Simulation summary

hydroxylated α-cristobalite SiO2(101) (single silanols, 4.9 OH/nm²), band of the O-H stretch of weakly hydrogen-bonded OH bonded to Si (the lower in wavenumber of 2 such; one mode per cell) at the reacting site before the step O-H* + Hf(MeCp)2Me(OMe) → O-Hf(MeCp)Me(OMe)* + MeCpH, cell area 1.6 nm²
functional: r2SCAN+rVV10
average length of the stretching bonds: 0.968 Å
longitudinal interatomic force constant (Cartesian IFC) of the bond: 47.1 eV/Å²
H···O hydrogen-bond length: 2.30 Å

(111)Si/Si3N4 structure, N atom (bonded to 1 H at 1.01 Å and 2 Si at 1.69 to 1.73 Å; 3.2 Å from the defect's centre; 5.0 Å into the amorphous Si3N4 from the other interface) at an N vacancy (charge 0; spin moment 1 μB; 4.2 Å into the amorphous Si3N4 from the interface) in a stack
functional: PBEsol ΔSCF on HSE06 geometries
remark: atoms' shifts narrowly missed their lab check; one small model of the interface; the mean of any spin-split line; atoms move off their sites
XPS binding-energy shift of N 1s from the same atom's defect-free value: -1.89 eV

Si(100)-(2×1), with one H on each dimer atom, etch step (*Si)Si(OH)3 + H2O(g) + H2O(g) → *SiH + H2O(g) + Si(OH)4(g) (H2O breaking the last Si-Si back bond, with a second H2O as the proton's relay; once the site has reacted with 2 H2O), 1.18 nm² cell
functional: HSE06-D3(BJ)//r2SCAN+rVV10
remark: not checked against measurements
co-adsorption energy of both molecules before reaction (negative if bound): -0.98 eV
reaction energy at infinite separation of both reactants and products: -0.88 eV
final-state energy before desorption, relative to the separated reactants: -1.66 eV
desorption energy of the two gaseous products together: 0.78 eV

Au_3 on ML 1T-PtSe2, adsorbed without reacting with the surface
functional: r2SCAN+rVV10
remark: this method missed its lab check
energy of the heaped or upright form relative to the flat-lying form: -0.62 eV

a single Mg adatom at a B step (with a triangular microfacet) of Rh(111)
functional: transition-state theory on r2SCAN+rVV10 with PBEsol's prefactor
remark: this method missed its lab check on barriers; the slab's magnetism may be an artefact
hop frequency per pathway on the terrace at 25 °C: 7e+10 s⁻¹

outward diffusion of B at the Si-terminated hexagonal MoSi2(10-11) surface, 1.4 B atoms/nm², from its most stable site 2.15 to 4.3 Å deep to that up to 2.15 Å deep
functional: RPBE on rescaled rev-vdW-DF2 geometries
remark: not checked against measurements; the saddle leads to a state with a displaced host atom; not the effective barrier, as the route passes a lower minimum that would trap the atom
ETS − EIS without zero-point energy: 0.53 eV

monoclinic gallium oxide, Mg at the Ga position next to Zn at the Ga position, charge 0, spin 1, on the Ga site with 4 O at a mean 1.84 Å and the Ga site with 6 O at a mean 2.00 Å, about C1 symmetry, nucleus: Zn with 4 O at 1.86 to 2.01 Å, part of the defect, 1.98 Å from the atom with the most spin
functional: PBEsol on HSE06 geometries
remark: the ground state is unsure; the isotropic part lacks core polarization
a_iso(⁶⁷Zn): -11.2 MHz
⁶⁷Zn dipolar hyperfine coupling T (A∥ = a_iso + 2T): 1.59 MHz

amorphous ternary oxide containing gallium and zinc in a mole ratio of 5 to 1, Ga atom (bonded to 4 O at 1.78 to 1.90 Å), quenched structure 5, no defects
functional: r2SCAN with semicore states
remark: such values missed their lab check; a learned potential made the glass
C_Q (e²qQ/h) of ⁷¹Ga: -17.4 MHz

In-Ga-Zn oxide (amorphous, 2:1:3 metal atomic ratio), 14 O atoms (those within 4 Å of the defect) at an O vacancy (charge 0; the missing O was bonded to 2 In and 1 Zn; nearest metals In at 1.7 Å, In at 2.2 Å, Zn at 2.4 Å, In at 3.0 Å and In at 3.1 Å)
functional: r2SCAN meta-GGA
remark: not checked against measurements; a learned potential made the glass
average initial-state O 1s BE shift vs. the same atoms in the defect-free cell: 0.06 eV

(Ba, Nb):Hf0.5Zr0.5O2, antipolar orthorhombic Pbca, Ba/(all cations) = 6.25%, Nb/(all cations) = 12.5%, fully relaxed, single Hf13Zr13Nb4Ba2O64 SQS
functional: DFT-LDA
remark: not checked against measurements
smallest of the three pseudocubic lattice parameters: 4.999 Å
length of the middle pseudocubic axis: 5.045 Å
largest pseudocubic lattice parameter: 5.224 Å

ZrCl4/AlI3/H2 thermal ALD of ZrAl3 on Al-terminated D0₂₃ ZrAl3(110), doses: 10 Pa for 2 s then 100 Pa for 10 s then 100 Pa for 10 s, with 5 s purges
functional: a mean-field microkinetic model on r2SCAN+rVV10//rev-vdW-DF2 (worse than guessing on published processes)
remark: this model missed its lab check; saturation is unsure, as dense layers rebuild the surface; no growth of ZrAl3; that may be false, as this functional puts deposition too far uphill
net Al deposition per ALD cycle at 100 °C: -0.012 atoms/nm²
net Zr deposition per ALD cycle at 100 °C: 0.00 atoms/nm²
net Al deposition per ALD cycle at 200 °C: 0.00 atoms/nm²
net Zr deposition per ALD cycle at 200 °C: 0.00 atoms/nm²
net Al deposition per ALD cycle at 300 °C: 0.00 atoms/nm²
net Zr deposition per ALD cycle at 300 °C: 0.00 atoms/nm²

the reaction Ta(CH3O)5(NH3)* → Ta(CH3O)5(NH2)* + H* on N-terminated ε-TaN(10-11)
functional: rev-vdW-DF2
remark: this method missed its lab check; the barrier may be too low, as DFT didn't follow the whole path
intrinsic activation energy of the surface step, from the adsorbed reactant: 1.15 eV

dissociation of adsorbed H2 into 2 adsorbed H atoms on Mo(321) at an I precoverage of 6.3 nm⁻², surface cell area 1.11 nm²
functional: RPBE//rev-vdW-DF2
remark: getting through the layer probably has a higher barrier; the saddle is mainly another motion than the bond's breaking
transition-state energy relative to the separately adsorbed products: 1.16 eV
TS energy vs. gas-phase reactant: 0.25 eV

amorphous In-Ga-Zn oxide (In:Ga:Zn = 3:1:2), O atom (bonded to 2 In and 2 Zn; 3.90 Å from the defect) at interstitial H (charge +1; as a hydroxyl; nearest metals Ga at 2.3 Å, In at 2.7 Å, In at 2.7 Å, In at 2.9 Å and In at 2.9 Å)
functional: r2SCAN meta-GGA
remark: such values missed their lab check; a learned potential made the glass; includes a lasting rearrangement of the glass
¹⁷O QCC (C_Q): 2.03 MHz
η (EFG): 0.76

cuprite (cuprous oxide), P interstitial, at the energy minimum of the migration path
functional: GGA-PBEsol
remark: a rival form or path lies close; not checked against measurements
ΔV_rel (q = +1, EF = EV): 10.9 Å^3
charge-state +1 relaxation volume, Fermi level pinned to the conduction band edge: 13.8 Å^3

the aqueous equilibrium [SiO(OH)3]⁻ + C6H6O ⇌ [SiO(C6H5O)(OH)2]⁻ + H2O, ligand, in any protonation state: phenolate
functional: ωB97M-V/SMD//B3LYP-D4 with 12 explicit outer waters
remark: not checked against measurements, and ωB97M-V/SMD's mean absolute error on binding constants is 2.5 log units
log Keq at 25 °C: -1.6
ΔG° of reaction at 25 °C: 9.1 kJ mol⁻¹

germanium (Fd-3m, #227), substitutional Au on the Ge site at the 30° Shockley partial dislocation, Burgers vector 1/6⟨112⟩, line along ⟨110⟩, glide plane (111), core structure: glide set, with its core atoms paired along the line, one defect per 16.1 Å of line
functional: HSE06 on r2SCAN geometries
remark: the same calculation in r2SCAN missed its lab check in Si; an electronic state is unsure
defect–dislocation binding energy at EF = EV + 0.11 eV, positive for attraction: 1.34 eV
defect–dislocation binding energy at EF = EV + 0.61 eV, positive for attraction: 1.45 eV

amorphous In-Ga oxide (In:Ga = 2:1), In atom (neighbours O at 1.99, 2.20, 2.21 and 2.59 Å; H at 2.07 Å; nearest metal Ga at 3.02 Å; 1.75 Å from the defect) with the most spin in its sphere at an O vacancy holding one H (charge 0; as H on metal; the missing O was bonded to 2 In and 2 Ga; nearest metals In at 1.8 Å, Ga at 2.1 Å, In at 2.5 Å, Ga at 2.9 Å and In at 3.0 Å)
functional: LAK on r2SCAN geometries
remark: not checked against measurements; a learned potential made the glass; it may ionize in a larger cell; the isotropic part lacks core polarization; this form is never the stable one in HSE06
a_iso(¹¹⁵In): 3169 MHz
A_min(¹¹⁵In) (hyperfine principal value of smallest magnitude): 3085 MHz
¹¹⁵In A-tensor principal value (middle by absolute value): 3088 MHz
¹¹⁵In hyperfine interaction along the principal axis of strongest coupling: 3333 MHz

amorphous ternary oxide containing indium and gallium in a mole ratio of 1 to 5, O atom (bonded to 2 In and 1 Ga; 3.31 Å from the defect) at interstitial H (charge -1; as a hydroxyl; nearest metals Ga at 2.2 Å, Ga at 2.4 Å, In at 2.7 Å, In at 3.0 Å and Ga at 3.2 Å)
functional: LAK on r2SCAN geometries
remark: such values missed their lab check; a learned potential made the glass; metals trap two of the electrons, and in HSE06 such forms are almost never as stable as charge +1; includes a lasting rearrangement of the glass
¹⁷O QCC (C_Q): 3.58 MHz

amorphous indium silicon zinc oxide (In:Si:Zn = 3:1:2 in atomic ratio) with interstitial hydrogen, sample #5 (145 atoms), Fermi level at the CBM, relative to ½H2
functional: r2SCAN meta-GGA
remark: a learned potential made the glass; the activation energy is too high, to judge by measurements on In-Ga-Zn oxides
formation energy of the most stable site plus percolation barrier for migration, charge +1: -0.05 eV

monoclinic ZrO2 (P21/c), Sc on Zr's site, charge 0, spin 1/2, about C1 symmetry, nucleus: O with 3 Zr at 2.04 to 2.18 Å, 2.82 Å from the atom with the most spin
functional: r2SCAN on HSE06 geometries
remark: a lower, rearranged state exists
eQV_zz/h at the ¹⁷O nucleus: -1.27 MHz
net spin within the atom's Voronoi cell: 0.057 electrons

amorphous ternary oxide containing gallium and zinc in a mole ratio of 2 to 1, O atom (of those within 4 Å) whose 1s level changes most at an O vacancy (charge +2)
functional: r2SCAN ΔSCF
remark: not checked against measurements; a learned potential made the glass; without the cell's charged background, about 0.2 eV higher per unit of positive charge; some sites include a lasting rearrangement of the glass
relative O 1s binding energy (O mean in the defect-free film set to zero), mean across the 3 sites with 3 Ga + 1 Zn coordination: 0.51 eV
relative O 1s binding energy (O mean in the defect-free film set to zero), mean across the 3 sites with 1 Ga + 3 Zn coordination: 0.33 eV

reaction Ni(acac)2(g) + CH3CH(CH3)OH(g) → Ni(s) + 2 Hacac(g) + CH3C(CH3)O(g), Hacac: acetylacetone (enol), acac: acetylacetonate
functional: CCSD(T) with measured sublimation enthalpies
ΔHr at 298 K: 0.49 eV

monoclinic HfO2 (P21/c), W on Hf's site next to a vacancy of Hf, charge -3, spin 1/2, about C1 symmetry, nucleus: Hf with 7 O at 1.92 to 2.32 Å, 3.98 Å from the atom with the most spin
functional: r2SCAN on HSE06 geometries
net spin within the atom's Voronoi cell: 0.002 electrons

In-Ga-Zn oxide (amorphous, 1:3:6 metal atomic ratio), O atom (bonded to 1 In and 2 Ga; 3.25 Å from the defect) at an O vacancy (charge 0; the missing O was bonded to 1 In, 1 Ga and 2 Zn; nearest metals Zn at 1.6 Å, Zn at 1.7 Å, In at 2.2 Å, Ga at 2.4 Å and Zn at 2.8 Å)
functional: LAK on r2SCAN geometries
remark: such values missed their lab check; a learned potential made the glass
¹⁷O QCC (C_Q): 4.62 MHz

homogeneous gas reaction in which IrCl3 and SiH(CH3)3 swap ligands to yield IrHCl2 and SiCl(CH3)3
functional: ωB97X-D3(BJ)
Ir–Cl interatomic distance for the bond that reacts in the first reactant: 2.18 Å
Mayer bond order in reactant 1 of the Ir–Cl bond involved in the reaction: 1.14
q(Ir) (Hirshfeld, reactant 1): 0.28 e
length of the reacting Si–H bond in the second reactant: 1.49 Å
second-reactant Mayer bond order for the Si–H bond that undergoes reaction: 0.94
charge on the silicon centre in the second reactant by Hirshfeld partitioning: 0.36 e

Ge at the coincidence-lattice interface between Cu(111) and Si-terminated 3C-SiC(111), substitution at the most compressed Cu site, coverage one solute per 0.72 nm², 13 and 9 surface cells matched, relative rotation 13.9°, SiC strained -1.4% and -1.4%
functional: r2SCAN meta-GGA
remark: not checked against measurements; an idealized interface, with no sites tried inside the SiC
solute segregation energy, referenced to a substitutional site in bulk Cu (negative values favour segregation): -0.03 eV

In-Ga-Zn oxide (amorphous, 1:4:1 metal atomic ratio), In atom (with a share of the trapped electrons; neighbours O at 2.10, 2.14, 2.25, 2.34 and 2.59 Å; nearest metal Ga at 2.91 Å; 1.86 Å from the defect) at an O vacancy with one H 2.6 Å away (charge -1; as H on metal; the missing O was bonded to 1 In and 2 Ga; the metals nearest to the vacant site are Ga at 1.4 Å, In at 1.9 Å, Ga at 2.1 Å, Zn at 3.1 Å and Ga at 3.4 Å)
functional: LAK ΔSCF on r2SCAN geometries
remark: not checked against measurements; a learned potential made the glass; metals trap two of the electrons, and in HSE06 such forms are almost never as stable as charge +1; without the cell's charged background, about 0.2 eV higher per unit of positive charge
In 3d XPS binding energy shift vs. the mean over In atoms in the defect-free film: -0.43 eV

bare Al(111), band of the bend of CH bonded to two C (mixed with the C-C stretch of CH bonded to two C; bend of CH bonded to two C and Ru; the 3rd highest in wavenumber of 6 such; one mode per cell) at the reacting site after the step RuCp2 → Ru(C5H5)* + C5H5*, 1.1 nm² cell
functional: GGA-PBEsol
remark: not checked against measurements; the product may have lower forms
integrated IR absorption intensity per cell, polarised along the surface normal: 0.1 km/mol

anatase (titanium dioxide), Cr at the Ti position, charge +2, spin 1, about Cs symmetry, nucleus: Cr with 6 O at 1.62 to 2.06 Å, part of the defect and with the most spin
functional: PBEsol on HSE06 geometries
remark: transition-metal guests' couplings missed their lab check; a lower, rearranged state exists; the ground state is unsure; not a gapped ground state in this method; the orbital term is left out, and may be large
A_iso(⁵³Cr): 15.4 MHz
b(⁵³Cr) (hyperfine convention A∥ = a_iso + 2b): 13.1 MHz

reaction HF* → F* + H* on Al-terminated Al3Ti(110) precovered with 15.0 F per nm², surface cell area 1.4 nm²
functional: rev-vdW-DF2
remark: this method missed its lab check on clean surfaces' barriers; the surface itself rearranges; the layer rearranges into a lower form than its reference; the layer has a lower arrangement that the search missed; the barrier may be too high, as the path starts above the reactants' lowest state; counts from the reactant's rearranged layer; the top may be too high, as its layer is in a higher form than the reactant's; may include a further rebuilding of the surface; a lower path, on which other bonds change too, may exist; the saddle is mainly another motion than the bond's breaking
intrinsic activation energy of the surface step, from the adsorbed reactant: 1.63 eV

P diffusion into the W(110) surface, 1.8 P atoms/nm² coverage, out of the favoured surface site into the favoured site 2.15 to 4.3 Å below the surface
functional: rev-vdW-DF2 + harmonic transition-state theory
remark: not checked against measurements; the saddle leads to a state with a displaced host atom
log₁₀ k (T = 200 °C, k in s⁻¹): -78.4
log₁₀ k (T = 300 °C, k in s⁻¹): -62.6
log₁₀ k (T = 400 °C, k in s⁻¹): -51.5